{"formula": "CaYGaSi", "sg": "Amm2", "xc": "PBEsol", "remark": "doubtful", "mean Fermi velocity [10⁵ m/s]": 2.781}
{"formula": "GaIn3N4", "sg": "R3m", "xc": "HSE06", "remark": "doubtful: it includes the strain energy of another functional's geometry", "formation energy [eV per atom]": -0.01}
{"formula": "SnAlAgS4", "sg": "I-4", "case": "(001) biaxial strain, ε = +0.8%", "xc": "r2SCAN", "strain normal to the (001) plane [%]": -1.047}
{"formula": "InScLaMg", "sg": "Imm2", "xc": "SG4", "density of states within about 0.4 eV of the Fermi level [states/eV per atom]": 0.776}